Relaxed structures from a DFT study of these cases:
- N on O's site with added H near the interface of amorphous HfO2 on amorphous In2O3
- N on O's site near the interface of amorphous HfO2 on amorphous In2O3

They can include metastable forms and reference structures, such as a clean host or a free molecule. Learned potentials proposed many of the starting structures, and made any amorphous part.

A periodic cell (Hf40In52O158), relaxed in r2SCAN:
250
Lattice="11 0 0 0 11 0 0 0 26.2338" pbc="T T T"
O 9.324 6.633 0.046
O 5.923 9.414 0.095
Hf 7.54 8.06 0.212
O 0.675 0.796 0.335
Hf 5.754 5.246 0.343
O 4.054 6.315 0.492
In 9.577 0.045 0.55
O 7.601 0.941 0.603
O 9.78 3.753 0.605
In 2.107 5.465 0.632
O 2.402 3.404 0.845
O 2.232 9.631 1.072
In 0.474 2.62 1.398
In 5.885 0.08 1.52
O 8.399 9.416 1.507
O 6.883 6.685 1.565
In 3.955 8.15 1.587
O 3.934 1.119 1.727
In 0.545 8.407 1.738
In 8.019 2.798 1.799
In 9.805 5.461 1.854
O 5.577 4.321 2.134
O 9.692 1.46 2.209
O 2.046 6.983 2.248
O 0.617 4.52 2.483
O 10.028 7.346 2.744
In 2.379 10.991 2.701
O 6.481 1.782 2.845
In 4.414 2.808 2.911
O 8.379 4.464 3.172
O 1.324 1.744 3.254
O 0.582 9.902 3.332
In 6.549 5.768 3.43
In 7.989 9.093 3.47
O 6.077 10.061 3.502
O 4.686 6.739 3.722
In 10.436 0.732 4.017
In 2.61 6.191 4.086
O 3.196 4.179 4.254
In 1.141 3.489 4.498
O 7.739 7.326 4.459
In 4.552 8.755 4.455
In 6.541 0.823 4.748
In 9.993 6.837 4.726
O 3.129 10.48 4.684
O 8.56 10.691 4.713
O 4.675 2.063 4.831
O 10.27 2.652 5.084
O 0.712 5.518 5.183
O 6.516 4.835 5.372
O 2.736 7.745 5.434
In 8.486 3.718 5.499
In 1.361 9.391 5.463
O 0.155 0.121 5.888
In 4.651 4.025 5.884
O 10.539 8.421 5.872
O 9.03 5.66 6.115
O 7.4 2.107 6.165
In 3.505 0.923 6.26
O 5.357 8.135 6.298
In 6.993 6.676 6.445
O 5.527 0.039 6.511
O 1.886 2.393 6.509
In 9.365 9.992 6.597
In 10.956 1.814 7.245
In 10.835 5.256 7.187
O 7.96 8.506 7.348
O 4.434 2.613 7.438
O 4.465 5.545 7.36
O 2.071 9.401 7.445
In 3.476 7.497 7.545
O 9.703 3.5 7.671
In 6.09 9.45 7.827
In 6.297 1.616 7.894
O 9.671 0.407 8.084
O 1.626 4.936 8.133
O 7.526 5.71 8.434
In 2.768 3.314 8.493
O 10.627 6.914 8.494
O 3.812 0.462 8.622
O 5.332 7.74 8.905
In 0.765 8.812 8.926
In 8.662 7.42 9.046
O 4.137 10.083 8.954
O 6.934 10.961 9.038
In 5.581 5.316 9.181
O 6.545 3.116 9.329
O 1.271 2.075 9.438
O 2.363 7.429 9.37
In 8.566 3.892 9.493
O 9.776 9.16 9.746
In 1.038 5.887 9.916
In 8.8 0.121 9.965
O 4.038 4.078 10.074
In 2.438 0.512 10.313
O 10.325 4.697 10.332
O 4.282 10.081 10.39
O 9.276 2.061 10.68
O 1.22 9.966 10.706
O 7.764 7.644 10.943
In 5.245 8.166 10.928
In 5.335 2.594 11.118
In 0.204 2.928 11.149
O 5.549 6.049 11.2
O 7.596 4.36 11.421
O 0.365 7.202 11.491
O 3.517 1.634 11.576
O 1.652 4.681 11.657
In 9.563 8.425 11.807
In 3.66 5.317 11.892
O 8.742 10.417 12.038
O 6.668 1.351 12.116
O 3.547 7.424 12.092
In 1.837 8.591 12.129
In 7.368 6.139 12.44
In 8.212 2.761 12.531
O 0.753 1.561 12.825
O 5.782 8.866 12.822
In 10.92 5.607 12.859
O 4.575 3.631 12.963
O 10.133 3.722 12.995
In 6.907 10.553 13.198
In 2.798 2.45 13.326
O 9.219 6.907 13.298
O 0.022 9.095 13.339
In 10.204 10.988 13.485
O 3.057 9.284 13.699
O 9.079 1.631 14.109
O 3.772 5.807 14.091
Hf 4.422 7.844 14.201
O 7.074 3.519 14.307
O 1.492 3.879 14.274
O 6.293 6.175 14.261
O 3.544 1.113 14.723
Hf 10.941 2.681 14.681
O 0.562 6.417 14.719
O 8.676 9.465 14.671
Hf 5.258 4.332 14.805
In 2.115 10.553 14.963
O 6.733 0.452 15.132
Hf 10.262 8.062 15.162
O 0.326 0.593 15.257
O 5.825 8.47 15.449
Hf 2.254 5.531 15.494
Hf 7.791 2.273 15.742
O 9.53 3.686 15.748
O 1.013 8.904 15.748
O 3.463 3.858 15.904
O 3.197 7.299 16.032
O 8.931 6.568 16.122
Hf 6.889 6.982 16.244
Hf 4.768 0.696 16.327
O 5.767 2.666 16.376
O 3.53 10.035 16.515
Hf 7.983 10.128 16.497
O 0.772 2.542 16.65
O 5.596 5.432 16.582
O 9.03 0.863 16.671
O 9.769 9.111 16.951
Hf 9.192 4.879 17.315
Hf 2.257 8.584 17.302
O 1.704 5.145 17.389
Hf 10.968 0.88 17.485
O 7.256 8.48 17.535
O 6.222 10.922 17.519
O 7.909 3.322 17.581
Hf 2.449 3.178 17.681
O 3.526 1.337 17.76
Hf 6.096 4.103 17.995
O 0.639 7.475 18.1
O 1.145 10.341 18.067
O 7.44 5.754 18.195
O 4.244 3.666 18.556
O 10.478 4.556 18.763
O 8.451 10.262 18.837
Hf 10.114 8.698 18.948
O 1.327 1.703 18.988
O 9.895 1.642 19.071
Hf 6.455 9.714 19.095
O 3.021 9.037 19.209
Hf 1.129 5.873 19.344
Hf 2.766 0.149 19.385
O 5.672 7.928 19.447
O 1.979 3.919 19.646
O 3.058 6.285 19.625
O 8.946 7.327 19.785
O 4.826 10.742 19.898
Hf 0.074 2.999 20.142
O 6.051 4.472 20.085
Hf 7.014 6.471 20.159
Hf 8.816 0.577 20.441
O 10.428 10.03 20.417
Hf 3.971 3.713 20.535
O 7.094 1.812 20.605
O 0.381 7.549 20.603
Hf 3.882 7.721 20.562
O 3.529 1.736 20.789
O 7.081 10.259 21.038
O 0.163 4.969 21.193
O 8.323 5.163 21.159
O 1.88 10.733 21.217
O 9.444 2.514 21.389
O 5.345 6.605 21.447
Hf 5.512 0.781 21.524
Hf 7.338 3.534 21.779
Hf 9.764 6.563 21.763
Hf 0.754 9.144 21.85
O 7.668 7.611 21.917
O 0.943 2.48 21.978
O 3.042 4.726 21.974
O 5.267 2.866 22.137
O 2.634 8.083 22.123
O 9.154 0.144 22.4
O 9.896 8.498 22.645
O 4.159 10.95 22.744
Hf 2.408 1.104 22.771
Hf 7.947 9.525 22.876
Hf 1.204 4.432 23.035
O 6.341 4.803 23.17
Hf 10.129 1.766 23.276
O 0.54 6.446 23.26
Hf 6.304 6.835 23.305
O 6.676 0.352 23.476
O 6.014 8.875 23.518
O 8.137 2.922 23.561
Hf 4.307 4.417 23.606
O 0.699 0.458 23.663
O 9.055 6.161 23.689
O 2.868 2.828 23.762
O 4.366 6.483 23.818
O 0.986 8.895 23.95
O 10.707 3.604 24.091
Hf 2.484 7.29 24.1
O 2.397 5.199 24.537
Hf 4.88 10.228 24.574
Hf 10.328 7.652 24.709
O 2.994 0.449 24.849
O 8.473 8.795 24.753
O 9.182 1.059 24.944
Hf 7.227 1.704 24.983
In 8.966 4.557 25.021
O 3.351 8.92 24.988
O 6.666 6.567 25.295
O 4.755 3.858 25.466
Hf 1.505 10.24 25.453
O 5.35 1.025 25.606
In 3.53 2.167 25.893
O 1.106 7.084 25.854
O 7.279 3.662 26.079
O 10.678 9.291 26.198

A periodic cell (Hf40In52O158), relaxed in r2SCAN:
250
Lattice="11 0 0 0 11 0 0 0 26.2338" pbc="T T T"
O 9.476 6.715 0.049
O 10.816 9.312 0.003
Hf 7.699 7.995 0.235
Hf 5.906 5.16 0.295
O 4.211 6.248 0.266
O 5.826 9.275 0.299
In 2.232 5.469 0.407
O 0.879 0.742 0.544
In 9.679 0.029 0.643
O 7.683 0.874 0.652
O 9.901 3.812 0.659
O 2.488 3.461 0.934
In 4.077 8.112 1.163
O 2.502 9.598 1.161
In 5.856 0.208 1.526
In 0.553 2.675 1.514
O 7.266 6.415 1.47
O 8.482 9.331 1.584
O 3.908 1.197 1.726
In 0.657 8.44 1.775
In 8.095 2.797 1.857
In 9.807 5.491 1.913
O 2.192 6.968 1.93
O 5.484 4.481 2.147
O 9.759 1.491 2.248
In 2.329 0.099 2.692
O 0.641 4.549 2.72
O 6.45 1.918 2.81
In 4.227 2.993 2.86
O 10.359 7.231 2.865
O 5.042 7.558 2.974
O 8.401 4.467 3.245
In 6.464 5.971 3.344
O 0.54 9.988 3.285
O 1.314 1.804 3.382
In 7.747 9.245 3.501
O 5.868 10.226 3.495
In 1.982 6.072 3.784
In 10.398 0.734 4.108
O 3.13 4.364 4.319
O 7.665 7.43 4.45
In 4.401 8.826 4.5
In 6.423 0.978 4.713
In 1.104 3.45 4.71
O 2.549 7.805 4.686
O 3.036 10.529 4.718
O 8.444 10.804 4.742
O 4.532 2.147 4.76
In 9.763 6.892 4.794
O 10.186 2.608 5.189
O 6.329 5.027 5.214
O 0.487 5.503 5.277
In 8.438 3.809 5.371
In 1.264 9.314 5.389
In 4.623 4.029 5.891
O 10.384 8.481 5.868
O 0.136 0.073 6.013
O 7.151 2.393 6.088
In 3.45 0.985 6.232
O 8.865 5.683 6.197
O 5.135 8.096 6.307
O 5.497 0.116 6.497
In 6.814 6.656 6.523
O 1.806 2.433 6.554
In 9.237 10.025 6.633
In 10.854 1.815 7.329
In 10.765 5.303 7.259
O 7.801 8.519 7.32
O 1.976 8.738 7.272
O 4.614 5.529 7.425
O 4.388 2.586 7.465
O 9.725 3.554 7.759
In 3.465 7.312 7.769
In 5.948 9.497 7.803
In 6.348 1.661 7.876
O 9.245 0.618 7.963
O 1.69 5.061 8.106
O 3.137 0.16 8.353
In 2.71 3.328 8.516
O 7.498 5.725 8.49
O 10.563 6.906 8.581
O 3.856 9.958 8.756
O 5.318 7.793 8.926
In 0.747 8.733 8.938
In 8.573 7.481 9.028
O 6.743 10.98 9.096
In 5.634 5.18 9.292
O 1.177 2.088 9.411
O 6.554 3.105 9.37
In 8.575 3.917 9.539
O 2.37 7.422 9.613
O 9.709 9.248 9.609
In 8.664 0.151 9.959
In 1.031 5.85 9.974
O 4.005 4.021 10.11
O 4.098 10.115 10.178
In 2.302 0.509 10.335
O 10.329 4.694 10.404
O 9.238 2.063 10.695
O 1.107 9.925 10.709
O 7.759 7.691 10.949
In 5.155 8.205 10.928
In 5.288 2.481 11.134
In 0.174 2.909 11.192
O 5.523 6.076 11.208
O 7.612 4.407 11.445
O 0.313 7.197 11.505
O 3.473 1.546 11.593
O 1.644 4.665 11.71
In 9.571 8.448 11.767
In 3.656 5.297 11.912
O 8.742 10.412 12.022
O 6.672 1.31 12.14
In 1.825 8.562 12.109
O 3.547 7.409 12.155
In 7.347 6.197 12.44
In 8.175 2.771 12.549
O 0.746 1.537 12.841
O 5.754 8.863 12.81
In 10.856 5.603 12.867
O 4.572 3.59 12.972
O 10.114 3.702 13.03
In 6.934 10.507 13.23
In 2.788 2.433 13.336
O 9.199 6.943 13.312
O 0.01 9.092 13.35
In 10.218 0.001 13.444
O 3.044 9.278 13.692
O 9.065 1.616 14.122
O 3.769 5.777 14.106
Hf 4.402 7.834 14.212
O 7.072 3.515 14.328
O 1.484 3.85 14.31
O 6.28 6.173 14.268
Hf 10.931 2.661 14.702
O 0.549 6.404 14.725
O 8.637 9.454 14.672
O 3.544 1.113 14.75
Hf 5.254 4.322 14.809
In 2.106 10.551 14.944
Hf 10.258 8.059 15.139
O 6.727 0.445 15.162
O 0.312 0.575 15.275
O 5.824 8.47 15.448
Hf 2.24 5.506 15.485
O 1.016 8.895 15.744
Hf 7.794 2.261 15.753
O 9.536 3.677 15.763
O 3.471 3.842 15.918
O 3.194 7.278 16.028
O 8.934 6.56 16.124
Hf 6.893 6.98 16.232
Hf 4.783 0.67 16.328
O 5.775 2.649 16.396
O 3.526 10.024 16.509
Hf 7.987 10.123 16.495
O 5.611 5.424 16.588
O 9.03 0.858 16.692
O 0.775 2.517 16.677
O 9.783 9.12 16.941
Hf 9.208 4.875 17.319
Hf 2.259 8.574 17.281
O 1.71 5.113 17.387
Hf 10.97 0.847 17.487
O 7.285 8.473 17.531
O 6.227 10.899 17.547
O 7.928 3.313 17.593
Hf 2.47 3.149 17.672
O 3.552 1.307 17.787
Hf 6.116 4.09 17.991
O 0.649 7.444 18.079
O 1.133 10.302 18.098
O 7.459 5.744 18.2
O 4.267 3.647 18.552
O 10.496 4.532 18.77
Hf 10.144 8.687 18.925
O 8.484 10.249 18.86
O 1.349 1.664 19.005
O 9.913 1.62 19.087
Hf 6.502 9.693 19.105
O 3.038 9.024 19.198
Hf 1.157 5.844 19.316
Hf 2.789 0.127 19.387
O 5.72 7.9 19.423
O 2.01 3.888 19.644
O 3.089 6.259 19.596
O 8.978 7.316 19.785
O 4.859 10.693 19.932
Hf 0.105 2.971 20.135
O 6.093 4.433 20.092
Hf 7.062 6.442 20.154
O 10.46 10.005 20.421
Hf 8.867 0.55 20.469
Hf 4.019 3.673 20.523
Hf 3.935 7.696 20.505
O 7.142 1.781 20.636
O 0.416 7.519 20.574
O 3.587 1.701 20.802
O 7.13 10.236 21.074
O 0.198 4.94 21.186
O 8.369 5.143 21.17
O 1.903 10.737 21.248
O 9.49 2.495 21.41
O 5.402 6.594 21.426
Hf 5.556 0.754 21.525
Hf 7.398 3.507 21.799
Hf 9.816 6.547 21.751
Hf 0.803 9.112 21.806
O 7.728 7.592 21.942
O 0.992 2.451 21.985
O 3.103 4.692 21.958
O 2.707 8.098 22.067
O 5.319 2.848 22.151
O 9.232 0.125 22.443
O 9.957 8.483 22.646
Hf 2.458 1.084 22.798
O 4.222 10.918 22.773
Hf 8.018 9.503 22.899
Hf 1.259 4.419 22.983
O 6.413 4.786 23.185
O 0.642 6.471 23.177
Hf 10.195 1.762 23.309
Hf 6.34 6.82 23.295
O 6.741 0.324 23.528
O 8.209 2.893 23.592
Hf 4.379 4.375 23.588
O 6.101 8.857 23.588
O 9.186 6.143 23.709
O 0.786 0.534 23.81
O 2.932 2.802 23.773
O 4.413 6.461 23.752
O 1.082 8.971 23.897
Hf 2.555 7.298 24.005
O 10.793 3.607 24.095
O 2.47 5.182 24.47
Hf 4.966 10.238 24.581
Hf 10.439 7.667 24.677
O 8.567 8.829 24.799
O 3.101 0.422 24.873
O 9.299 1.079 25.025
Hf 7.333 1.665 25.03
In 9.091 4.545 25.043
O 3.432 8.882 25.027
O 6.746 6.578 25.279
O 4.864 3.771 25.433
Hf 1.613 10.228 25.486
O 5.441 0.972 25.66
O 1.218 7.126 25.683
In 3.564 2.157 25.93
O 7.392 3.607 26.106
